First-principles data

[RPBE on r2SCAN geometries] TiTaN₂ (space group No. 141), antimony incorporated on the tantalum sublattice, ordered alloy (remark: not checked against measurements): solution energy of Sb relative to bulk Sb and bulk Ta = 5.98 eV